At the DFT (r2SCAN) level, perovskite KMgF$_3$ (space group Pm$\bar{3}$m) shows a computed minimum direct energy gap of 8.661 eV.